Calculations on FeNi4 (I4/m) with r2SCAN meta-GGA yield an absorptive part of the interband relative permittivity at 3 eV of 13 and an absorptive part of the interband relative permittivity at 5 eV of 4.9.
Calculations on CaAl2Si3O10·2H2O (Cc) with r2SCAN meta-GGA yield a B_0 of 55 GPa.
With r2SCAN meta-GGA, we obtain for Mo₂FePt (P4/mmm, no. 123) an absorptive part of the interband relative permittivity at 0.5 eV of 86, an absorptive part of the interband relative permittivity at 0.75 eV of 52, an absorptive part of the interband relative permittivity at 1 eV of 48, an absorptive part of the interband relative permittivity at 1.25 eV of 56, an absorptive part of the interband relative permittivity at 1.5 eV of 43 and an absorptive part of the interband relative permittivity at 2 eV of 37.
With HSE06 hybrid DFT, we obtain for Ta₂TeSe₂ (C2/m, no. 12) a calculated band gap including spin-orbit coupling of 0.00 eV.
Calculations on LaIrCuAl5 (Imm2) with r2SCAN meta-GGA yield a mean Bader basin volume V_Bader of La of 22.7 Å^3, a mean Bader basin volume V_Bader of Ir of 38.5 Å^3, a mean Bader basin volume V_Bader of Cu of 26.6 Å^3 and a mean Bader basin volume V_Bader of Al of 11.3 Å^3.
With HSE06 hybrid DFT, we obtain for AgGa3(BO3)4 (R32) a largest absolute integrated magnetization in any Ag atomic sphere of 0.59 μB and a largest absolute integrated magnetization in any O atomic sphere of 0.16 μB.
Calculations on La₂Ag₂In (P4/mbm, no. 127) with r2SCAN meta-GGA yield an occupation n_5d per La atom of 2.2, a centre of gravity of the occupied La 5d states with respect to the Fermi energy of -1.94 eV, an occupation n_4f per La atom of 0.2, a centre of gravity of the occupied La 4f states with respect to the Fermi energy of -1.57 eV, an occupation n_4d per Ag atom of 9.7 and a centre of gravity of the occupied Ag 4d states with respect to the Fermi energy of -5.38 eV.
Calculations on Ba₂NiTe₃O₁₂ (R-3m, no. 166) with HSE06 hybrid DFT yield a calculated E_g^dir of 2.85 eV and a calculated band gap including spin-orbit coupling of 2.85 eV.